Simulation summary

| Formula | Symmetry | Case | Method | Remark | top zone-centre optical mode [cm-1] | expt. |
|---|---|---|---|---|---|---|
| HgB₂C₈As₈ | P-3m1 | - | r2SCAN+D3(BJ) | without LO-TO splitting | 1293 | - |
| Hf₂Mo₃Pt | R-3m | - | HSE06 hybrid DFT | without LO-TO splitting | 290 | - |
| GaAlNP | P3m1 | - | r2SCAN meta-GGA | without LO-TO splitting | 678 | - |
| RbCu₂VS₄ | Ama2 | +6.75% shear deformation between [100] and [010] | GGA-PBEsol | without LO-TO splitting | 484 | - |
| V₅Pd | Cmmm | - | r2SCAN meta-GGA | without LO-TO splitting | 292 | - |
| SrMg2As2O8 | R-3 | - | r2SCAN meta-GGA | without LO-TO splitting | 915 | - |
| MgMoAu₂ | P4/mmm | - | GGA-PBEsol | without LO-TO splitting | 253 | - |
| Y₂Co₂In | Immm | constrained to the Y₂Ir₂In lattice | PET-OMat-S (machine-learned potential) | without LO-TO splitting | 216 | - |
| CuCdAs | P6₃mc | - | r2SCAN meta-GGA | without LO-TO splitting | 203 | - |
| AlNb₄ | I4/m | constrained to the AlW₄ lattice | PET-MAD-S 1.6 (machine-learned potential) | without LO-TO splitting | 336 | - |
| SrYO₄ | Cm | - | GGA-PBEsol | doubtful: a missing or small moment may come from starting with too little spin, or none; without LO-TO splitting | 1035 | - |
| La₃YS₈ | P1 | - | PET-OMat-S (machine-learned potential) | without LO-TO splitting | 468 | - |
| MgCuAl₄ | C2/m | - | EAM (force field) | without LO-TO splitting | 347 | - |
| W₂Al | I4/mmm | constrained to the V₂Al lattice | rev-vdW-DF2 | without LO-TO splitting | 380 | - |
| ZnAl2Se4 | I-42m | - | GGA-PBEsol | without LO-TO splitting | 403 | - |
| Fe₃MnCo₂ | Cmmm | - | PET-OMat-S (machine-learned potential) | without LO-TO splitting | 247 | - |
| TiSnO | P3m1 | - | r2SCAN+rVV10 | without LO-TO splitting | 489 | - |
| Ba3Sc2ZrO9 | P-3m1 | +4.5% biaxial strain in the (11-20) plane, other dimensions held | r2SCAN meta-GGA | without LO-TO splitting | 621 | - |
| L12 PtPd3 | Pm-3m | -1% biaxial strain in the (001) plane | r2SCAN meta-GGA | without LO-TO splitting | 220 | - |
| CaAuLi | Imm2 | P = 1.5 GPa | PET-OMat-S (machine-learned potential) | without LO-TO splitting | 377 | - |
| epsilon-TiO | - | - | GFN1-xTB (tight binding) | without LO-TO splitting | 480 | - |
| Nb₂VAlN₂ | Imm2 | - | PET-OMat-S (machine-learned potential) | without LO-TO splitting | 673 | - |
| LiIO3 | P63 | at 5 GPa | GGA-PBEsol | without LO-TO splitting | 784 | LiIO3 (P63) at ambient pressure: highest zone-centre phonon 848 cm⁻¹ (single crystal, E1 polar mode, Raman) |
| BaLaPd2P2 | P-3m1 | at 1.5 GPa | HSE06 hybrid DFT | without LO-TO splitting | 273 | - |